We ran r2SCAN on VPd5Au2 [I4/mmm] and found that its avg. Bader vol. (V) is 10.0 Å³, its avg. Bader vol. (Pd) is 15.6 Å³ and its avg. Bader vol. (Au) is 17.4 Å³.
When MgGaAlTe2Se2 [#1] is calculated with r2SCAN+rVV10, the avg. Bader vol. (Mg) is 7.3 Å³, the avg. Bader vol. (Ga) is 16.3 Å³, the avg. Bader vol. (Al) is 7.4 Å³, the avg. Bader vol. (Te) is 45.7 Å³ and the avg. Bader vol. (Se) is 38.7 Å³.
When TiNiAl2 [#123] is calculated with r2SCAN, the avg. Bader vol. (Ti) is 10.9 Å³, the avg. Bader vol. (Ni) is 18.3 Å³ and the avg. Bader vol. (Al) is 13.4 Å³.
When CsRbUSe3 [#15] is calculated with r2SCAN+rVV10, the avg. Bader vol. (Cs) is 42.8 Å³, the avg. Bader vol. (Rb) is 30.1 Å³, the avg. Bader vol. (U) is 24.5 Å³ and the avg. Bader vol. (Se) is 44.7 Å³.
When Ti2Co12P7 [#174] is calculated with r2SCAN, the avg. Bader vol. (Ti) is 9.8 Å³, the avg. Bader vol. (Co) is 10.0 Å³ and the avg. Bader vol. (P) is 13.3 Å³.
We ran r2SCAN on NaPd3H2 [#65] and found that its avg. Bader vol. (Na) is 7.9 Å³, its avg. Bader vol. (Pd) is 18.0 Å³ and its avg. Bader vol. (H) is 3.3 Å³.
When TaOI2Br [#12] is calculated with r2SCAN+rVV10, the avg. Bader vol. (Ta) is 12.1 Å³, the avg. Bader vol. (O) is 14.6 Å³, the avg. Bader vol. (I) is 42.1 Å³ and the avg. Bader vol. (Br) is 35.2 Å³.
When Fe2Co [#65] is calculated with r2SCAN, the avg. Bader vol. (Fe) is 11.2 Å³ and the avg. Bader vol. (Co) is 11.9 Å³.
We ran r2SCAN on BiCd(BF4)F6 [#14] and found that its avg. Bader vol. (Bi) is 11.7 Å³, its avg. Bader vol. (Cd) is 13.2 Å³, its avg. Bader vol. (B) is 1.0 Å³ and its avg. Bader vol. (F) is 14.5 Å³.
We ran r2SCAN+U on CsMoO(P2O7) [#14] and found that its avg. Bader vol. (Cs) is 37.3 Å³, its avg. Bader vol. (Mo) is 9.8 Å³, its avg. Bader vol. (P) is 2.8 Å³ and its avg. Bader vol. (O) is 16.4 Å³.
When MoRu6Al5 [#71] is calculated with r2SCAN, the avg. Bader vol. (Mo) is 12.6 Å³, the avg. Bader vol. (Ru) is 20.7 Å³ and the avg. Bader vol. (Al) is 5.1 Å³.
We ran r2SCAN+rVV10 on CsAgCeCl6 [#163] and found that its avg. Bader vol. (Cs) is 38.5 Å³, its avg. Bader vol. (Ag) is 18.8 Å³, its avg. Bader vol. (Ce) is 17.6 Å³ and its avg. Bader vol. (Cl) is 33.4 Å³.